Calculated properties

* monoclinic Pd₃NiSe₈ [C2/m, monoclinic]: r²SCAN+D3(BJ) mean interlayer distance 4.897 Å
* monoclinic Hf₂TaSn₂Se₁₀ [C2/m, monoclinic]: r²SCAN+D3(BJ) mean interlayer distance 6.179 Å
* monoclinic Tl₂HfSe₃ [P2₁/m, monoclinic]: r²SCAN+rVV10 mean interlayer distance 10.53 Å
* W2ReS4Se2 [Cm]: r²SCAN+D3(BJ) mean interlayer distance 6.300 Å
* monoclinic W₄MoS₆Te₄ [Cm, monoclinic]: r²SCAN+D3(BJ) mean interlayer distance 6.756 Å
* monoclinic Sb₆S₄Se₂Te₃ [Cm, monoclinic]: r²SCAN+D3(BJ) mean interlayer distance 9.804 Å
* monoclinic InSb₅Se₄Te₅ [Cm, monoclinic]: r²SCAN+D3(BJ) mean interlayer distance 10.18 Å
* NbOBr2 [C2]: HSE06+D3 mean interlayer distance 6.919 Å
* monoclinic VPtSe₄ [C2/m, monoclinic]: r²SCAN+D3(BJ) mean interlayer distance 5.901 Å
* monoclinic W₂Se₃Te [Pm, monoclinic]: r²SCAN+D3(BJ) mean interlayer distance 6.724 Å
* monoclinic HfSSe [P2₁/m, monoclinic]: r²SCAN+D3(BJ) mean interlayer distance 6.075 Å
* monoclinic Hf₃VS₄Se₄ [Pm, monoclinic]: r²SCAN+D3(BJ) mean interlayer distance 5.923 Å
* monoclinic V₂Te₃ [C2/m, monoclinic]: r²SCAN+D3(BJ) mean interlayer distance 7.147 Å
* monoclinic Ca₂CdI₆ [C2/m, monoclinic]: HSE06+D3 mean interlayer distance 7.168 Å
* ScSbSe3 [P21/m]: HSE06+D3 mean interlayer distance 9.802 Å
* monoclinic TiMoS₄ [Cm, monoclinic]: r²SCAN+D3(BJ) mean interlayer distance 5.973 Å
* monoclinic HfPt₄S₄Se₆ [Cm, monoclinic]: r²SCAN+D3(BJ) mean interlayer distance 5.726 Å
* monoclinic Sr₂CaI₆ [C2/m, monoclinic]: HSE06+D3 mean interlayer distance 7.180 Å
* NbS2Br2 [C2/m]: HSE06+D3 mean interlayer distance 6.652 Å
* monoclinic TaW₂SnS₈ [Cm, monoclinic]: r²SCAN+D3(BJ) mean interlayer distance 6.112 Å
* monoclinic MnSnS₄ [P2/m, monoclinic]: rVV10 mean interlayer distance 5.510 Å
* monoclinic VSCl [C2/m, monoclinic]: r²SCAN+D3(BJ) mean interlayer distance 5.904 Å
* AgCuS6 [C2/m]: r²SCAN+D3(BJ) mean interlayer distance 7.009 Å
* monoclinic BiTeSe₄ [P2/m, monoclinic]: r²SCAN+D3(BJ) mean interlayer distance 6.113 Å
* monoclinic HfSn₂PtSe₈ [Cm, monoclinic]: HSE06+D3 mean interlayer distance 6.351 Å
* monoclinic MgWO₄ [C2/c, monoclinic]: HSE06+D3 mean interlayer distance 6.269 Å
* monoclinic VSn₃S₃Se₅ [Pm, monoclinic]: rVV10 mean interlayer distance 5.975 Å
* monoclinic TiGeTe₆ [C2/m, monoclinic]: r²SCAN+D3(BJ) mean interlayer distance 6.886 Å
* monoclinic TaWS₂Se₂ [Cm, monoclinic]: r²SCAN+D3(BJ) mean interlayer distance 6.245 Å
* Ti2Sn3Se10 [C2/m]: rVV10 mean interlayer distance 5.948 Å
* monoclinic Mn₂SnS₆ [C2/m, monoclinic]: r²SCAN+rVV10 mean interlayer distance 5.720 Å
* monoclinic SbSeCl [P2₁/m, monoclinic]: rVV10 mean interlayer distance 6.046 Å